DFT results

When a tantalum interstitial defect in 4H-SiC (4H polytype, charge +1) is calculated with r²SCAN (remark: such values missed their lab check; the frozen core may make Si's shifts 10 to 20% too large), the initial-state ΔEB(Si 2p), defective minus perfect crystal, for a single atom 2.3 Å from the defect centre (lower signed value of 2 site types there) is 0.48 eV, the Si 2p BE(defective) − BE(pristine), initial state only, 2-atom mean for the higher-valued of 2 kinds of site at 2.3 Å from the defect centre is 0.88 eV, the initial-state Si 2p BE shift vs. the perfect crystal (avg. of 2 atoms, 2.5 Å from defect center) is 0.44 eV, the initial-state Si 2p core-level shift ΔEB with respect to the perfect crystal for the atom at 2.7 Å from the defect centre is 0.49 eV and the initial-state Si 2p BE shift vs. the perfect crystal (avg. of 2 atoms, 3.6 Å from defect center) is 0.44 eV.
We ran r²SCAN on a molybdenum interstitial defect in diamond cubic Si (Fd-3m) (charge 0) (remark: such values missed their lab check; one k-point can split like atoms by about 0.3 eV; the frozen core may make Si's shifts 10 to 20% too large) and found that its initial-state Si 2p BE shift vs. the perfect crystal (avg. of 4 atoms, 2.4 Å from defect center) is 0.39 eV, its initial-state Si 2p BE shift vs. the perfect crystal (avg. of 3 atoms, 2.7 Å from defect center) is 0.06 eV, its initial-state Si 2p BE shift vs. the perfect crystal (avg. of 3 atoms, 2.8 Å from defect center) is 0.06 eV, its initial-state Si 2p BE shift vs. the perfect crystal (avg. of 5 atoms, 4.5 Å from defect center) is 0.02 eV and its initial-state Si 2p BE shift vs. the perfect crystal (avg. of 4 atoms, 4.8 Å from defect center) is 0.08 eV.
We ran r²SCAN on a nitrogen interstitial defect in alpha-quartz SiO2 (P3_221) (charge -1) (remark: such values missed their lab check; the frozen core may make Si's shifts 10 to 20% too large) and found that its initial-state Si 2p core-level shift ΔEB with respect to the perfect crystal for the atom at 2.0 Å from the defect centre is -1.12 eV, its initial-state Si 2p core-level shift ΔEB with respect to the perfect crystal for the atom at 2.1 Å from the defect centre is -1.03 eV, its initial-state Si 2p core-level shift ΔEB with respect to the perfect crystal for the atom at 2.3 Å from the defect centre is -1.11 eV, its initial-state Si 2p core-level shift ΔEB with respect to the perfect crystal for the atom at 3.5 Å from the defect centre is -0.99 eV and its initial-state Si 2p core-level shift ΔEB with respect to the perfect crystal for the atom at 5.5 Å from the defect centre is -1.08 eV.